Computed values

Within an independent-particle absorption spectrum with spin-orbit coupling (PBE, with HSE06's shift), Br₃LiPb (space group Pnma, orthorhombic) (gap: HSE06, wavelength: 589, thickness: 500) is found to have an Abbe number including spin–orbit coupling of 12.6.